[DFT-r2SCAN] V5Se2S2 (space group No. 12), (001)-oriented surface, 12.9 Å film: E_surf = 0.69 J m⁻²
[optPBE-vdW] Nb2GaN (space group No. 194), (10-10)-oriented surface, 10.8 Å film (remark: doubtful: it includes the strain energy of another functional's geometry): E_surf = 2.37 J m⁻²
[DFT (LDA)] ordered In0.6Al0.4As0.2Sb0.8 (space group No. 5), (100)-oriented surface, 19.8 Å film (remark: doubtful: it includes the strain energy of another functional's geometry): E_surf = 0.77 J m⁻²
[vdW-DF3-opt2] BaIn2Te4 (space group No. 125), (101)-oriented surface, 10.9 Å film (remark: doubtful: it includes the strain energy of another functional's geometry): E_surf = 0.49 J m⁻²